Q: What does r2SCAN+U give for monoclinic bismuth chromite?
A: The density-of-states mass of conduction electrons is 0.41 m0, the effective density of states in the conduction band at room temperature is 6.7e+18 per cm³, the energy separation to the next conduction band of the same spin is 0.44 eV, the hole effective mass is 3.1 m0, the DOS effective mass m*_DOS (holes) is 3.9 m0 and the valence band effective density of states Nv at room temperature is 1.9e+20 per cm³.

Q: What does r2SCAN+rVV10 give for Ag(C4H4N2)(NO2) (C2/c)?
A: The density-of-states mass of conduction electrons is 1.5 m0, the effective density of states in the conduction band at room temperature is 4.4e+19 per cm³, the energy offset of the second conduction band from the first is 0.54 eV, the hole effective mass is 2.4 m0, the DOS effective mass m*_DOS (holes) is 3.7 m0 and the valence band effective density of states Nv at room temperature is 1.8e+20 per cm³.

Task: estimate the DFT (r2SCAN) result for Bi2RuO6 (C2/m, No. 12).
Answer: density-of-states mass of conduction electrons 5.2 m0, effective density of states in the conduction band at room temperature 3e+20 per cm³, energy separation to the next conduction band of the same spin 0.02 eV, hole effective mass 1.3 m0, DOS effective mass m*_DOS (holes) 2.9 m0 and valence band effective density of states Nv at room temperature 1.2e+20 per cm³

Task: estimate the r2SCAN+rVV10 result for Cs3Np3ZrS8 (R-3m, No. 166).
Answer: density-of-states mass of conduction electrons 0.25 m0, effective density of states in the conduction band at room temperature 3.1e+18 per cm³, energy separation to the next conduction band of the same spin 0.29 eV, ΔE from CBM to opposite-spin CBM 0.33 eV, hole effective mass 1.1 m0 and DOS effective mass m*_DOS (holes) 1.5 m0

Q: What does DFT (r2SCAN) give for SrO2 (Pnma)?
A: The density-of-states mass of conduction electrons is 1.7 m0, the effective density of states in the conduction band at room temperature is 5.6e+19 per cm³, the energy offset of the second conduction band from the first is 0.00 eV, the hole effective mass is 1.6 m0, the DOS effective mass m*_DOS (holes) is 3.4 m0 and the valence band effective density of states Nv at room temperature is 1.6e+20 per cm³.

Q: What does DFT (r2SCAN) give for TlC3H2S (P-1)?
A: The density-of-states mass of conduction electrons is 1.4 m0, the effective density of states in the conduction band at room temperature is 4.4e+19 per cm³, the energy offset of the second conduction band from the first is 0.02 eV, the hole effective mass is 1.5 m0, the DOS effective mass m*_DOS (holes) is 3.7 m0 and the valence band effective density of states Nv at room temperature is 1.8e+20 per cm³.

Task: estimate the r2SCAN+rVV10 result for BaLa2In2Se7 (Pbam).
Answer: density-of-states mass of conduction electrons 0.20 m0, effective density of states in the conduction band at room temperature 2.2e+18 per cm³, energy offset of the second conduction band from the first 0.31 eV, hole effective mass 0.58 m0, DOS effective mass m*_DOS (holes) 0.74 m0 and valence band effective density of states Nv at room temperature 1.6e+19 per cm³

Q: What does r2SCAN+U give for CaCoF5 (C2/m)?
A: The density-of-states mass of conduction electrons is 26 m0, the effective density of states in the conduction band at room temperature is 3.3e+21 per cm³, the energy separation to the next conduction band of the same spin is 0.00 eV, the hole effective mass is 4.3 m0, the DOS effective mass m*_DOS (holes) is 13 m0 and the valence band effective density of states Nv at room temperature is 1.2e+21 per cm³.

Q: What does r2SCAN+rVV10 give for C24H8 (Cmc21)?
A: The density-of-states mass of conduction electrons is 9.2 m0, the effective density of states in the conduction band at room temperature is 7e+20 per cm³, the energy offset of the second conduction band from the first is 0.00 eV, the hole effective mass is 4.1 m0, the DOS effective mass m*_DOS (holes) is 7.5 m0 and the valence band effective density of states Nv at room temperature is 5.2e+20 per cm³.

Task: estimate the DFT (r2SCAN) result for BiGaO3 (Cm, No. 8).
Answer: density-of-states mass of conduction electrons 0.39 m0, effective density of states in the conduction band at room temperature 6.2e+18 per cm³, energy offset of the second conduction band from the first 2.33 eV, hole effective mass 1.1 m0, DOS effective mass m*_DOS (holes) 2.2 m0 and valence band effective density of states Nv at room temperature 8.3e+19 per cm³

Task: estimate the DFT (r2SCAN) result for DyMoO4Br (P-1, No. 2).
Answer: density-of-states mass of conduction electrons 1.7 m0, effective density of states in the conduction band at room temperature 5.7e+19 per cm³, energy offset of the second conduction band from the first 0.18 eV, hole effective mass 1.1 m0, DOS effective mass m*_DOS (holes) 5.6 m0 and valence band effective density of states Nv at room temperature 3.3e+20 per cm³

Task: estimate the r2SCAN+U result for KGaUBr6 (P-31c, No. 163).
Answer: density-of-states mass of conduction electrons 16 m0, effective density of states in the conduction band at room temperature 1.6e+21 per cm³, energy separation to the next conduction band of the same spin 0.00 eV, ΔE from CBM to opposite-spin CBM 0.98 eV, hole effective mass 5.3 m0 and DOS effective mass m*_DOS (holes) 4.8 m0

Q: What does r2SCAN+rVV10 give for C12H9BrN4O (P-1, No. 2)?
A: The density-of-states mass of conduction electrons is 4.8 m0, the effective density of states in the conduction band at room temperature is 2.6e+20 per cm³, the energy offset of the second conduction band from the first is 0.12 eV, the hole effective mass is 2.4 m0, the DOS effective mass m*_DOS (holes) is 7.2 m0 and the valence band effective density of states Nv at room temperature is 4.9e+20 per cm³.

Q: What does DFT (r2SCAN) give for CaMg2MnSe4 (I4/mmm, No. 139)?
A: The density-of-states mass of conduction electrons is 0.31 m0, the effective density of states in the conduction band at room temperature is 4.3e+18 per cm³, the energy separation to the next conduction band of the same spin is 0.55 eV, the hole effective mass is 1.1 m0, the DOS effective mass m*_DOS (holes) is 3.4 m0 and the valence band effective density of states Nv at room temperature is 1.6e+20 per cm³.

Task: estimate the r2SCAN+U+rVV10 result for (H3O)Fe(H5O2)F5·2H2O (Pc, No. 7).
Answer: density-of-states mass of conduction electrons 34 m0, effective density of states in the conduction band at room temperature 4.9e+21 per cm³, energy separation to the next conduction band of the same spin 0.00 eV, hole effective mass 25 m0, DOS effective mass m*_DOS (holes) 11 m0 and valence band effective density of states Nv at room temperature 9.4e+20 per cm³

Q: What does r2SCAN+U give for MnScF7 (P21)?
A: The density-of-states mass of conduction electrons is 38 m0, the effective density of states in the conduction band at room temperature is 5.9e+21 per cm³, the energy separation to the next conduction band of the same spin is 0.00 eV, the hole effective mass is 11 m0, the DOS effective mass m*_DOS (holes) is 9.4 m0 and the valence band effective density of states Nv at room temperature is 7.2e+20 per cm³.

Task: estimate the r2SCAN+rVV10 result for Cs3AcU2S9 (P-3m1, No. 164).
Answer: density-of-states mass of conduction electrons 27 m0, effective density of states in the conduction band at room temperature 3.6e+21 per cm³, energy offset of the second conduction band from the first 0.00 eV, hole effective mass 0.79 m0, DOS effective mass m*_DOS (holes) 3.7 m0 and valence band effective density of states Nv at room temperature 1.8e+20 per cm³

Task: estimate the DFT (r2SCAN) result for SrBi2O6 (P-31m).
Answer: density-of-states mass of conduction electrons 0.43 m0, effective density of states in the conduction band at room temperature 7e+18 per cm³, energy offset of the second conduction band from the first 2.16 eV, hole effective mass 5.3 m0, DOS effective mass m*_DOS (holes) 8.6 m0 and valence band effective density of states Nv at room temperature 6.3e+20 per cm³

Q: What does r2SCAN+U+rVV10 give for TiBr2Cl (Amm2, No. 38)?
A: The density-of-states mass of conduction electrons is 15 m0, the effective density of states in the conduction band at room temperature is 1.5e+21 per cm³, the energy separation to the next conduction band of the same spin is 0.00 eV, the hole effective mass is 2.8 m0, the DOS effective mass m*_DOS (holes) is 5.9 m0 and the valence band effective density of states Nv at room temperature is 3.6e+20 per cm³.

Q: What does r2SCAN+rVV10 give for C2H10Cl2N2Pt (P4/mnc, No. 128)?
A: The density-of-states mass of conduction electrons is 2.3 m0, the effective density of states in the conduction band at room temperature is 8.9e+19 per cm³, the energy offset of the second conduction band from the first is 0.07 eV, the hole effective mass is 0.59 m0, the DOS effective mass m*_DOS (holes) is 2.7 m0 and the valence band effective density of states Nv at room temperature is 1.1e+20 per cm³.

Q: What does DFT (r2SCAN) give for CuScS2 (Pnma, No. 62)?
A: The density-of-states mass of conduction electrons is 2.2 m0, the effective density of states in the conduction band at room temperature is 8.3e+19 per cm³, the energy offset of the second conduction band from the first is 0.00 eV, the hole effective mass is 0.92 m0, the DOS effective mass m*_DOS (holes) is 0.95 m0 and the valence band effective density of states Nv at room temperature is 2.3e+19 per cm³.

Q: What does DFT (r2SCAN) give for Li4TlBiO6 (C2)?
A: The density-of-states mass of conduction electrons is 0.42 m0, the effective density of states in the conduction band at room temperature is 6.8e+18 per cm³, the energy offset of the second conduction band from the first is 2.40 eV, the hole effective mass is 2.7 m0, the DOS effective mass m*_DOS (holes) is 5.4 m0 and the valence band effective density of states Nv at room temperature is 3.1e+20 per cm³.

Q: What does r2SCAN+rVV10 give for K3Y2UTe6 (C2/m)?
A: The density-of-states mass of conduction electrons is 0.82 m0, the effective density of states in the conduction band at room temperature is 1.9e+19 per cm³, the energy separation to the next conduction band of the same spin is 0.23 eV, the ΔE from CBM to opposite-spin CBM is 0.15 eV, the hole effective mass is 9.6 m0 and the DOS effective mass m*_DOS (holes) is 7.1 m0.

Q: What does r2SCAN+U give for Ti2VO2(PO4)2 (P21/c, No. 14)?
A: The density-of-states mass of conduction electrons is 7.3 m0, the effective density of states in the conduction band at room temperature is 5e+20 per cm³, the energy separation to the next conduction band of the same spin is 0.03 eV, the hole effective mass is 41 m0, the DOS effective mass m*_DOS (holes) is 16 m0 and the valence band effective density of states Nv at room temperature is 1.6e+21 per cm³.